Calculated properties

HSE06-D3(BJ)//r2SCAN+rVV10 run on bare siloxane-reconstructed α-quartz SiO2(0001), etch step (*O)3SiF + H2O(g) → (*O)2SiF(OH) + *OH (H2O breaking the Si-O back bond; once the site has reacted with 1 HF), supercell cross-section 1.44 nm² (remark: r2SCAN+rVV10 missed its lab check on barriers) finished: activation barrier relative to the adsorbed reactants = 1.37 eV, E(TS) − E(separated reactants) = 1.11 eV, reverse activation energy = 0.94 eV, overall reaction barrier, taken as the greatest climb from any state to one after it = 1.37 eV
HSE06-D3(BJ)//r2SCAN+rVV10 with a CCSD(T) cluster correction run on bromine-passivated Ge(100)-2×1 surface with one bromine atom on each dimer atom, etch step (*Ge)2(*GeBr)GeBr + H2O(g) → (*Ge)2(*GeBr)Ge(OH) + HBr(g) (H2O replacing Br), supercell cross-section 1.28 nm² (remark: r2SCAN+rVV10 missed its lab check on barriers) finished: activation barrier relative to the adsorbed reactants = 1.31 eV, E(TS) − E(separated reactants) = 0.89 eV, activation energy of the reverse reaction starting from the adsorbed products = 0.39 eV, overall reaction barrier, taken as the greatest climb from any state to a later one on the energy profile including desorption = 1.31 eV